Cl substituting for Si at the coincidence interface of C54 TiSi2(001) with Ti-terminated TiN(111), 1.38 nm² per solute atom, 7:19 coincidence of surface unit cells, 4.2° in-plane rotation, strain in TiN of -3.1% and -3.6%, a-axis shortest and c-axis longest by r²SCAN (remark: not checked against measurements; an idealized interface, with no sites tried inside the TiN; may not be fully relaxed; the host has moments that may be an artifact; the interface was relaxed in a higher electronic state) -> min E_seg vs. substitutional solute in bulk TiSi2 (E_seg < 0: segregation favored) -1.62 eV
NbN in P-6m2, Cu migration by the vacancy mechanism, on Nb's site, paired with a vacancy of Nb by RPBE on r2SCAN geometries (remark: not checked against measurements; activation energies built on it missed their lab check) -> activation energy for migration within the (001) plane 2.17 eV, upper-bound activation energy for migration in three dimensions 3.48 eV, peak energy of the highest impurity–vacancy exchange step, measured from the most strongly bound impurity–vacancy pair 0.82 eV
gas-phase dissociation BHMe → BMe + H by B2GP-PLYP-D3(BJ)//ωB97X-D3(BJ) (remark: not checked against measurements) -> dissociation energy at 0 K 3.21 eV
vacancy-compensated Ga-doped Hf0.5Zr0.5O2 in the antipolar Pbca structure, 6.25% Ga on cation sites, 1.56% V_O on O sites, coherent with the (001) plane of the polar phase at +1% biaxial strain, in its own most stable orientation, one SQS supercell (Hf15Zr15Ga2O63) by LDA (remark: not checked against measurements) -> pseudocubic lattice parameter, shortest axis 4.923 Å, median of the three pseudocubic lattice parameters 5.035 Å, longest cell edge in the pseudocubic setting 5.237 Å
ZnO:I (P63mc, [I] = 1.2×10²¹ cm⁻³, 2.78% of O sites), neutral dopants in a periodic supercell, undoped r2SCAN lattice parameters, without SOC by TASK on r2SCAN geometries (remark: not checked against measurements) -> E_F − E_C (undoped host with the same number of electrons in jellium) 1.150 eV
disordered RuO2 on Ru(0001) with an OH density of 3.8 nm⁻² (ruthenium native-oxide model), tricarbonyl(trimethylenemethane)ruthenium adsorbed on a full inhibitor layer of aniline (bound by aniline + OH* → C6H6N* + H2O; 3.8 per nm²), less one molecule per cell,, 1.57 nm² supercell by transition-state theory on optB88-vdW//r2SCAN+rVV10 (remark: not checked against measurements; its electronic state is in doubt; one patch of a glass that a learned potential made; with estimated vibrations) -> E_a(molecular desorption, 250 °C) in the Arrhenius rate law 1.02 eV, log10 of the first-order rate constant for molecular desorption in s⁻¹ at 150 °C 5.4, log10 of the first-order rate constant for molecular desorption in s⁻¹ at 250 °C 7.7, log10 of the first-order rate constant for molecular desorption in s⁻¹ at 350 °C 9.3
isolated neutral He–Li diatomic system, most stable electronic state found, E = 0 for the dissociated atoms by scalar-relativistic ωB97M-V (remark: not checked against measurements) -> pair potential V(r) at r = 0.25 Å 137.2 eV, pair potential V(r) at r = 0.3 Å 101.4 eV, pair potential V(r) at r = 0.35 Å 77.18 eV, pair potential V(r) at r = 0.4 Å 59.74 eV, pair potential V(r) at r = 0.45 Å 46.61 eV, pair potential V(r) at r = 0.5 Å 36.51 eV
amorphous indium gallium zinc oxide with an atomic ratio of In:Ga:Zn = 5:1:3, Zn atom (with a share of the trapped electrons; neighbours O at 1.98, 2.06, 2.09 and 2.22 Å; nearest metal In at 2.55 Å; 2.3 Å from the defect) at an O vacancy holding one H (charge -1; as H on metal; the missing O was bonded to 2 In, 1 Ga and 1 Zn; nearest metals Ga at 2.0 Å, In at 2.2 Å, In at 2.2 Å, Zn at 2.3 Å and In at 3.4 Å) by LAK on r2SCAN geometries (remark: such values missed their lab check; a learned potential made the glass; it may ionize in a larger cell; metals trap two of the electrons, and in HSE06 such forms are almost never as stable as charge +1) -> zinc-67 quadrupolar coupling C_Q -8.3 MHz, quadrupolar asymmetry 0.24
OH-terminated amorphous SiO2 (4.1 OH nm⁻²), reaction O-[C3H9Si]* + HfCp(NMe2)3 → O-Hf(C5H5)(NMe2)2* + [C3H9Si]NMe2 (HfCp(NMe2)3 = (cyclopentadienyl)tris(dimethylamido)hafnium) at a full inhibitor layer of (dimethylamino)trimethylsilane (bound by SiMe3(NMe2) + H* → SiC3H9* + C2H7N; 2.8 per nm²), 1.45 nm² supercell by r2SCAN+rVV10 (remark: not checked against measurements; one patch of a glass that a learned potential made; the slab has a lower form) -> final-state energy with products adsorbed, relative to reactants at infinite separation -0.21 eV, reaction energy including product desorption, relative to the separated reactants -0.15 eV
initially clean monoclinic ZrO2(-111) with 6.8 HCl per nm² adsorbed, 1.33 nm² surface cell by HSE06//r2SCAN+rVV10 (remark: a rebuilt layer, which a real surface needn't reach) -> E_v of the slab relative to E_vac -8.71 eV, lowest unoccupied state of the slab, referenced to the vacuum level -4.20 eV
germanium (100)-(2×1) surface with one OH group and one hydrogen atom per dimer and the groups lined up on one side of the row, band of the Ge-H stretch of GeH bonded to three Ge (one mode per cell) at the reacting site after the step O-H* + MoO2Cl2 → O-MoO2Cl* + HCl, cell area 1.3 nm² by GGA-PBEsol (remark: not checked against measurements; the product may have lower forms) -> out-of-plane IR intensity per cell 1.8 km/mol
amorphous In2O3, In atom (neighbours O at 2.11, 2.14, 2.20, 2.20 and 2.23 Å; H at 1.90 Å; nearest metal In at 3.11 Å; 1.9 Å from the defect) at interstitial H (charge -1; as H on metal; nearest metals In at 1.9 Å, In at 2.0 Å, In at 2.8 Å, In at 2.8 Å and In at 3.3 Å) by r²SCAN (remark: such values missed their lab check, which had only other elements; a learned potential made the glass; usually not the lowest form at this charge) -> QCC C_Q for In-115 78 MHz, quadrupolar asymmetry 0.63
(2×1) Si(100) with one hydrogen atom chemisorbed on each atom of the surface dimers, etch step (*Si)2(*SiH)SnF + HF(g) → (*Si)2SnF2 + *SiH2 (HF breaking the Sn-Si dimer bond; Sn in place of the reacting Si atom), 1.18 nm² surface cell by transition-state theory on HSE06-D3(BJ)//r2SCAN+rVV10 with a ωB97M-V cluster correction (remark: r2SCAN+rVV10 missed its lab check on barriers) -> common logarithm of the rate in s⁻¹ per empty site for crossing the barrier from the gas at 1 Torr and 25 °C -11.9, common logarithm of the rate in s⁻¹ per empty site for crossing the barrier from the gas at 1 Torr and 250 °C -5.4, common logarithm of the rate in s⁻¹ per empty site for crossing the barrier from the gas at 1 Torr and 600 °C -1.9, log10 k (k in s⁻¹, reaction from the adsorbed state, 25 °C) -10.8, log10 k (k in s⁻¹, reaction from the adsorbed state, 250 °C) -0.6, log10 k (k in s⁻¹, reaction from the adsorbed state, 600 °C) 4.9
amorphous GaZnO_x (Ga/Zn = 1/2), O atom (bonded to 1 Ga and 2 Zn; 3.10 Å from the defect) at an O vacancy holding one H (charge +1; as H on metal; the missing O was bonded to 2 Ga and 1 Zn; nearest metals Ga at 1.8 Å, Zn at 1.9 Å, Zn at 2.5 Å, Ga at 3.2 Å and Zn at 3.6 Å) by r²SCAN (remark: not checked against measurements; a learned potential made the glass; includes a lasting rearrangement of the glass; without the cell's charged background, about 0.2 eV higher per unit of positive charge; with the core hole its sign may differ) -> initial-state O 1s binding energy relative to the average for oxygen in the defect-free film 0.25 eV, initial-state chemical shift of the O 1s XPS binding energy from the same atom's defect-free value 0.36 eV
a free-standing (010) film of 3 cation layers cut from polar orthorhombic (Pca21) Hf0.5Zr0.5O2, polar axis c, Hf and Zr in alternate planes, bare by one-shot HSE06 on r2SCAN+rVV10 orbitals and geometries (remark: not checked against measurements; it may have no barrier to the lower form; only metastable) -> surface formation energy (mean of both faces) 2.2 J/m2, E_rel (reference: bulk monoclinic P21/c) 1254.9 meV per cation
otherwise clean (10-10) surface of GaN subjected to +3.0% strain in the surface plane, reaction NH3(g) + CH3* → NH2* + CH4(g) (exchange with a surface group; the molecule's H atom bonds to the surface group's C atom, and the rest of the molecule stays on the surface) at a surface Ga atom, adjacent N-H group, surface supercell of 1.40 nm² by r2SCAN+rVV10 -> net charge of the reacting Ga atom from Bader analysis of the transition state 1.64 e, net charge of the reacting C atom from Bader analysis of the transition state -0.41 e, net charge of the reacting N atom from Bader analysis of the transition state -1.26 e, net charge of the reacting H atom from Bader analysis of the transition state 0.34 e
isolated neutral Cd–Tl diatomic system, most stable electronic state found, E = 0 for the dissociated atoms by scalar-relativistic LDA (remark: not checked against measurements; lacks spin-orbit coupling, which matters here) -> pair potential V(r) at r = 2 Å 3.961 eV, pair potential V(r) at r = 2.2 Å 1.165 eV, pair potential V(r) at r = 2.4 Å -0.020 eV, pair potential V(r) at r = 2.6 Å -0.482 eV, pair potential V(r) at r = 2.8 Å -0.616 eV
CoSi in P213, interstitial Cl by GGA-PBEsol (remark: not checked against measurements; a host atom left its site as it relaxed; may not be converged with the cell's size) -> formation energy relative to the most stable Cl site in the extreme Co-rich limit, where a native defect has zero formation energy 5.59 eV, formation energy relative to the most stable Cl site in the extreme Si-rich limit, where a native defect has zero formation energy 3.70 eV, relative formation energy of Cl (most stable site = 0) at chemical potentials midway between the two limits 4.57 eV
first transition state for Si-N bond breaking in silicon nitride wet etching (cluster model Si(NH2)2(OH)-NHSiH3, aqueous, H2O attack assisted by HF), 3 further explicit waters, etchant at 1 mol/L, associative path; at this point: Si-O forms by B3LYP-D4/C-PCM -> Si–N distance to the leaving group 1.709 Å, abs(ν_imag) 104 cm-1, interatomic distance r(Si-O) for the developing bond 2.467 Å, ∠(forming bond, bond to LG) 85 degrees
parkerite (Ni3Bi2S2), r2SCAN-optimized geometry, lattice parameters a > b > c by r2SCAN + Boltzmann transport with a constant relaxation time (remark: this method missed its lab check on Hall coefficients for a constant mean free path) -> directionally averaged low-field Hall coefficient R_0 at T = 295 K 3.58 ×10⁻¹⁰ m³/C
(Cr_MoV_Te) pair in suspended monolayer 2H-MoTe2 by rev-vdW-DF2 (remark: not checked against measurements) -> formation energy when neutral (from bcc Cr, bcc Mo and solid Te) 2.99 eV
gaseous NbI, name: niobium monoiodide by binary-encounter-Bethe (BEB) theory on Hartree-Fock orbitals with an ωB97M-V threshold (remark: not checked against measurements; Hartree-Fock's electronic state may differ from DFT's) -> Maxwellian-averaged ionization rate coefficient at an electron temperature of 2 eV 1.3e-15 m³/s, Maxwellian-averaged ionization rate coefficient at an electron temperature of 3 eV 7.3e-15 m³/s, Maxwellian-averaged ionization rate coefficient at an electron temperature of 5 eV 3.3e-14 m³/s, Maxwellian-averaged ionization rate coefficient at an electron temperature of 10 eV 1.2e-13 m³/s
amorphous GaZnO_x (Ga/Zn = 5/1), O atom (bonded to 3 Ga; 4.00 Å from the defect) at an O vacancy (charge +2; the missing O was bonded to 3 Ga and 1 Zn; nearest metals Ga at 2.1 Å, Ga at 2.3 Å, Ga at 2.8 Å, Zn at 2.9 Å and Ga at 3.1 Å) by r²SCAN (remark: not checked against measurements; a learned potential made the glass; includes a lasting rearrangement of the glass; without the cell's charged background, about 0.2 eV higher per unit of positive charge; with the core hole its sign may differ) -> initial-state O 1s binding energy relative to the average for oxygen in the defect-free film 0.54 eV, initial-state chemical shift of the O 1s XPS binding energy from the same atom's defect-free value 0.43 eV
asymmetric 43.1° grain boundary (3 -15 5)/(13 -9 3) (Σ37) in CsCl-type RuAl by PBEsol + Landauer transport (remark: the same calculation in r2SCAN missed its lab check on pure metals' clean boundaries) -> RA 1.53 fΩ m², mean probability of electron backscattering into the (3 -15 5) grain for incidence from that grain 66.8 %, mean probability of electron backscattering into the (13 -9 3) grain for incidence from that grain 67.8 %, G/A (Landauer) 0.4390 ×10¹⁵ S/m²